{"compound": "HfTi3Si4", "space_group": "Pmmm", "system": "-1% biaxial strain in the (010) plane", "method": "PBEsol", "d_max from Hf to its first coordination shell [Å]": 2.891, "perpendicular strain ε_⊥ along the (010) normal [%]": 1.156}
{"compound": "Hf2Zr3N5", "space_group": "C2/m", "system": "-1.2% biaxial strain in the (010) plane", "method": "PBEsol", "d_max from Hf to its first coordination shell [Å]": 2.255, "perpendicular strain ε_⊥ along the (010) normal [%]": 0.903}
{"compound": "HfPtSe4", "space_group": "P2/m", "system": "-1.5% biaxial strain in the (100) plane", "method": "PBE+D3(BJ)", "d_max from Hf to its first coordination shell [Å]": 2.660, "perpendicular strain ε_⊥ along the (100) normal [%]": 1.329}
{"compound": "Hf3Zr2TiN6", "space_group": "C2/m", "system": "+3.6% uniaxial strain along [001]", "method": "r2SCAN", "d_max from Hf to its first coordination shell [Å]": 2.325, "average Poisson strain [%]": -0.893}
{"compound": "HfTiGe2", "space_group": "Pmma", "system": "-1.5% biaxial strain in the (001) plane", "method": "PBE", "d_max from Hf to its first coordination shell [Å]": 2.662, "perpendicular strain ε_⊥ along the (001) normal [%]": 1.513}
{"compound": "HfZrO4", "space_group": "Pc", "method": "PBEsol", "d_max from Hf to its first coordination shell [Å]": 2.221}
{"compound": "Hf3TiB4", "space_group": "Cmmm", "system": "at 6 GPa", "method": "PBEsol", "d_max from Hf to its first coordination shell [Å]": 2.408, "relative volume change [%]": -3.072}
{"compound": "BaCaHfZrO6", "space_group": "Pmmm", "system": "at 9 GPa", "method": "PBEsol", "d_max from Hf to its first coordination shell [Å]": 2.029, "relative volume change [%]": -4.668}
{"compound": "HfVO4", "space_group": "Pmc21", "system": "+0.5% uniaxial strain along [001]", "method": "LDA", "d_max from Hf to its first coordination shell [Å]": 2.089}
{"compound": "LiHfZr2", "space_group": "Pmm2", "system": "at 3 GPa", "method": "PBEsol", "d_max from Hf to its first coordination shell [Å]": 3.163, "relative volume change [%]": -3.853}
{"compound": "ferroelectric orthorhombic hafnia", "system": "-1% biaxial strain in the (001) plane", "method": "PBE", "d_max from Hf to its first coordination shell [Å]": 2.232, "perpendicular strain ε_⊥ along the (001) normal [%]": 0.599}
{"compound": "HfTi8", "space_group": "Amm2", "system": "+1% biaxial strain in the (001) plane", "method": "PBEsol", "d_max from Hf to its first coordination shell [Å]": 3.046, "perpendicular strain ε_⊥ along the (001) normal [%]": -0.701}
{"compound": "TiHf2NbO8", "space_group": "Pmmm", "method": "PBEsol", "d_max from Hf to its first coordination shell [Å]": 2.074}
{"compound": "Pb2Hf2N3F3", "space_group": "Pmmm", "system": "at 8 GPa", "method": "PBE", "d_max from Hf to its first coordination shell [Å]": 2.266, "relative volume change [%]": -5.659}
{"compound": "Hf2Ti3N5", "space_group": "C2/m", "system": "+2.25% uniaxial strain along [001]", "method": "r2SCAN", "d_max from Hf to its first coordination shell [Å]": 2.276, "average Poisson strain [%]": -0.565}
{"compound": "HfSnS4", "space_group": "Cmmm", "system": "+1% biaxial strain in the (001) plane", "method": "PBE", "d_max from Hf to its first coordination shell [Å]": 2.612, "perpendicular strain ε_⊥ along the (001) normal [%]": -0.728}
{"compound": "HfTiNb2N4", "space_group": "P2/m", "system": "-0.75% biaxial strain in the (001) plane", "method": "PBEsol", "d_max from Hf to its first coordination shell [Å]": 2.173, "perpendicular strain ε_⊥ along the (001) normal [%]": 0.729}
{"compound": "Hf2ZrTiN4", "space_group": "Cm", "system": "+1.5% biaxial strain in the (001) plane", "method": "LDA", "d_max from Hf to its first coordination shell [Å]": 2.255, "perpendicular strain ε_⊥ along the (001) normal [%]": -1.006}
{"compound": "HfNbTi2O8", "space_group": "Cm", "system": "+1.6% biaxial strain in the (100) plane", "method": "PBEsol", "d_max from Hf to its first coordination shell [Å]": 2.265, "perpendicular strain ε_⊥ along the (100) normal [%]": -1.760}
{"compound": "HfReS2Te2", "space_group": "Imm2", "system": "+2% biaxial strain in the (001) plane", "method": "PBE", "d_max from Hf to its first coordination shell [Å]": 2.481, "perpendicular strain ε_⊥ along the (001) normal [%]": -2.313}
{"compound": "Sn2HfGeSi2N8", "space_group": "Cm", "system": "+0.8% uniaxial strain along [001]", "method": "PBEsol", "d_max from Hf to its first coordination shell [Å]": 2.243, "average Poisson strain [%]": -0.160}
{"compound": "HfTa3Si4", "space_group": "Pmma", "system": "at 3 GPa", "method": "LDA", "d_max from Hf to its first coordination shell [Å]": 2.993, "relative volume change [%]": -1.719}
{"compound": "HfNb3O8", "space_group": "Immm", "system": "at 3 GPa", "method": "r2SCAN", "d_max from Hf to its first coordination shell [Å]": 2.085, "relative volume change [%]": -1.167}
{"compound": "HfTi5N6", "space_group": "P-1", "system": "+1.2% biaxial strain in the (100) plane", "method": "r2SCAN", "d_max from Hf to its first coordination shell [Å]": 2.199, "perpendicular strain ε_⊥ along the (100) normal [%]": -0.574}